hydrogenated amorphous silicon (a-Si:H) containing 10% hydrogen (H12Si108 supercell), reaction Si-H + H2S → Si-SH + H2 of one molecule with one Si-H bond, at one 1.5 Å bond picked as typical, with the attacked Si bonded to 1 H and 3 Si, and the leaving H to 1 Si, in the product; r2SCAN+rVV10 (remark: a learned potential made the glass); atoms-in-molecules (AIM) charge on the Si undergoing attack 0.41 e; net atomic charge of the molecule's S from Bader analysis -0.60 e